Simulation summary

| formula | system | theory | remark | abs(E_domain 1 − E_domain 2) of the defect [eV] |
|---|---|---|---|---|
| a vacancy of O at the 180° domain wall on (010) in polar orthorhombic (Pca21) HfO2 | with the tetragonal pattern kept and the polar layers in register, at +1% biaxial strain across the polar axis, charge +2, defect at (0.25, 0.75, 0.25) of the non-polar parent's cell, 3-fold O site, one defect per 53 Å² of wall | LDA on r2SCAN+rVV10 geometries | not checked against measurements; uncorrected for its images' field, which can attract the wall | 0.016 |